Crystal; Symmetry; Case; Method; Electron potential-energy step across the fault, towards the cation face [eV]
InP; F-43m; intrinsic stacking fault on (111), under 3% compressive strain along the plane's normal, counting the work against that constant stress; LDA on r²SCAN geometries; 0.021
cadmium(II) sulfide; #216; extrinsic stacking fault (ESF) on (111); LDA on r²SCAN geometries; 0.059
silicon carbide; #186; stacking fault denoted (3,2) in Zhdanov's notation, lying in the (0001) plane, 4H polytype, Zhdanov symbol read in the direction of the Si-terminated face; HSE06 on r²SCAN geometries; -0.064
zinc(II) sulfide; #216; (111) nanotwin three interplanar spacings thick, two-interface total; LDA on r²SCAN geometries; 0.005